Computed values

| Crystal | Symmetry | System | experiment | Functional | Remark | Result |
|---|---|---|---|---|---|---|
| silicon dioxide | P1 | - | SiO2 (phase not stated): band gap = 9.0 eV (300 K) | HSE06 hybrid DFT | - | calculated maximum gap around the Fermi energy 7.517 eV; calculated E_LUMO − E_HOMO 7.517 eV |
| Sr4IrO6 | R-3c | substitutional Ni on the Ir site, 1 in 4 | - | r²SCAN+rVV10 | - | substitution energy E_sub 0.01 eV |
| Hf4C2AsTe | P-6m2 | (11-20) surface, 5.1 Å film | - | HSE12s | doubtful: it includes the strain energy of another functional's geometry | surface energy 2.06 J m-2 |
| HgSnS | P3m1 | (11-20)-oriented surface, 5.9 Å film | - | HSE12 | - | CBM depth below vacuum 3.21 eV |
| WRh | P4/mmm | (1 0 1)-oriented surface, 11.2 Å film | - | r2SCAN meta-GGA | - | average distance from each atom to its closest neighbor 2.665 Å; geometric slab thickness excluding atomic radii 8.879 Å; separation of the closest pair of atoms 2.638 Å |
| ordered Zn0.75Cd0.25S0.25Te0.75 | R3m | - | - | Stillinger-Weber (force field) | - | compression modulus 63 GPa |
| TaSn2S2Se4 | C2/m | atomically thin sheet, 2 layers | - | DFT-LDA | - | mean density of states in a window of roughly ±0.2 eV centred on E_F 0.206 states/eV per atom |
| BaCa2Zn2Ga2 | R-3m | (11-20)-oriented surface, 11.4 Å film | - | r2SCAN meta-GGA | - | work function φ 3.18 eV |